According to r²SCAN, Bi substituting for Sb (8-fold site) in Zr5Sb4 (P63/mcm) (1 in 16) has a length of lattice vector a of 8.834 Å, a lattice constant c of 5.963 Å, a mean dopant–neighbour distance over the 8 closest atoms of 2.951 Å and a change in average atomic volume of 0.522 %.
According to r²SCAN, SnSi$_{2}$Ge$_{3}$ (Pm) has a length of lattice vector a of 7.028 Å, a b lattice parameter of 4.052 Å, a lattice constant c of 9.916 Å and a conventional unit-cell parameter β of 90.01 deg.
At the r²SCAN level, LaCuO$_{3}$ (Imma) shows a length of lattice vector a of 5.420 Å, a b lattice parameter of 7.668 Å and a lattice constant c of 5.511 Å.
At the r²SCAN level, indium incorporated on the germanium sublattice in Ta$_{2}$GeO$_{6}$ (Cc) (site fraction 1/4) shows a length of lattice vector a of 16.94 Å, a b lattice parameter of 4.860 Å, a lattice constant c of 5.552 Å, a mean dopant–neighbour distance over the 3 closest atoms of 2.242 Å and a change in average atomic volume of 0.402 %.